Simulation summary

With harmonic transition-state theory on rev-vdW-DF2, we obtain for HCHO* → HCO* + H* on Ru(0001) precovered with 2.0 CH₂CHCHCH₂/nm² (cell cross-section 1.02 nm^2) (remark: this method missed its lab check on clean surfaces' barriers; any barrier to entering the layer is left out) a log10 of the reactive sticking probability at 300 °C, assuming no blocking by the layer of 0.0.
With RPBE, we obtain for ZrAl3 (space group I4/mmm) (D023 structure, in shear on (001) along [110], other stresses relaxed) a shear component of the Cauchy stress at an imposed shear strain of 19% of 11.3 GPa, a shear component of the Cauchy stress at an imposed shear strain of 21% of 11.0 GPa and a shear component of the Cauchy stress at an imposed shear strain of 24.5% of 10.0 GPa.
With r2SCAN, we obtain for the W_Mo-H_i pair in molybdenum (Mo) (space group #229) (separated by 1.84 Å, 2 host atoms adjacent to both, 3 Mo around H, 108-site supercell) a nearest H–Mo separation of 1.83 Å.
With ωB97X-D3(BJ), we obtain for the reactant complex of the gas-phase ligand exchange SnH3(CH3) + BH3 → SnH4 + BH2CH3 (singlet) a S − ΣS(free reactants) at 298 K, 1 bar of -120.6 J/(mol K), a r_Sn–B (extra reactant–reactant bond) of 2.45 Å, a Mayer bond order of the additional Sn–B bond between the two reactants of 0.33, a r_H–B (extra reactant–reactant bond) of 1.23 Å, a Mayer bond order of the additional H–B bond between the two reactants of 0.79 and a Hirshfeld fragment charge (first reactant) of 0.26 e.